Computed values

Q: What does LDA give for the (100) surface plane of hafnium dioxide (HfO2) (Pca21, No. 29) (5.2 Å film)?
A: The ionization energy is 7.61 eV.

Task: estimate the PBE+D3(BJ) result for a sheet of W3MoS8 (Cm) (1 layer).
Answer: ionization energy 5.71 eV

Q: What does PBE+D3 give for a sheet of β-InSe (P63/mmc) (2 layers)?
A: The ionization energy is 5.65 eV.

Task: estimate the LDA result for the (110) surface plane of zinc-blende aluminum nitride (15.6 Å film).
Answer: ionization energy 5.95 eV
Measurements on AlN (P63mc) find an ionisation energy of 9.5 eV (air-exposed epitaxial film, unchanged after sputter and anneal, synchrotron ARUPS).

Task: estimate the PW91 result for the (001) surface plane of NaCl-type silver(I) chloride (5.4 Å film).
Answer: ionization energy 6.00 eV
As measured, AgCl (Fm-3m) has an ionisation energy of 7.55 eV (UPS).

Q: What does PBEsol+D3 give for a sheet of Mg2H2O3 (P-3m1) (1 layer)?
A: The ionization energy is 3.81 eV.

Task: estimate the PBE result for the (0001) surface plane of hexagonal sodium phosphide (P63/mmc, No. 194) (4.4 Å film).
Answer: ionization energy 2.60 eV

Q: What does LDA give for the (010) surface plane of monoclinic copper germanium sulfide (11.1 Å film)?
A: The ionization energy is 5.28 eV.

Task: estimate the r2SCAN result for the (010) surface plane of Cd2HgSTe2 (Imm2, No. 44) (8.9 Å film).
Answer: ionization energy 5.43 eV

Q: What does PBEsol give for a neutral vacancy on the tellurium sublattice (next to 1 Bi and 2 Sb) in a sheet of BiSbTe3 (20-atom cell) (remark: doubtful)?
A: The ionization energy is 4.73 eV.

Q: What does PBE0@PBE give for the (100) surface plane of PbCaO2 (Pmma, No. 51) (4.9 Å film)?
A: The ionization energy is 4.83 eV.

Q: What does r2SCAN give for the (100) surface plane of TiCrO4 (Pmn21, No. 31) (4.4 Å film)?
A: The ionization energy is 5.39 eV.

Task: estimate the HSE06@PBE result for the (100) surface of GeSiO4 (P-421m) (8.6 Å film).
Answer: ionization energy 9.81 eV

Q: What does HSE06 give for the (0001) surface plane of trigonal tellurium (P3121, No. 152) (6.0 Å film)?
A: The ionization energy is 5.94 eV.
Experimentally, Te (P3121) has an ionisation energy of 4.9 eV (photoemission threshold).

Task: estimate the PBE result for a sheet of YCl3 (C2/m) (2 layers).
Answer: ionization energy 8.27 eV

Task: estimate the HSEsol result for a two-dimensional structure of molybdic oxide (MoO3).
Answer: ionization energy 9.68 eV

Q: What does HSE06 give for the (110) surface of chalcopyrite CuInS2 (I-42d) (7.9 Å film)?
A: The ionization energy is 5.83 eV.
Experiment gives CuInS2 (I-42d) an ionisation energy of 5.05 eV.

Task: estimate the vdW-DF-C09 result for the (100) surface plane of Sr2ZrTiO6 (I4/m, No. 87) (8.5 Å film).
Answer: ionization energy 5.87 eV

Q: What does PBEsol give for the (11-20) surface of CaBe2CS (P3m1) (3.4 Å film)?
A: The ionization energy is 2.91 eV.

Task: estimate the HSE06@PBE result for the (010) surface plane of orthorhombic zinc germanium nitride (16.2 Å film).
Answer: ionization energy 6.96 eV

Task: estimate the PBEsol result for a two-dimensional structure of In2Ga2Se3S (remark: doubtful).
Answer: ionization energy 5.97 eV

Q: What does rev-vdW-DF2 give for a two-dimensional structure of cadmium(II) chloride (CdCl2) (R-3m, No. 166) (3 layers)?
A: The ionization energy is 8.10 eV.

Task: estimate the LDA result for a two-dimensional structure of SnSSe (P3m1, No. 156) (1 layer) (remark: doubtful).
Answer: ionization energy 6.43 eV

Task: estimate the LDA result for the (010) surface plane of ScAl3N4 (Cm, No. 8) (4.8 Å film).
Answer: ionization energy 5.04 eV